Calculated properties

When Ag1 Hg2 In1 Te4 [I-42m] is calculated with r2SCAN+rVV10, the compression modulus is 44 GPa.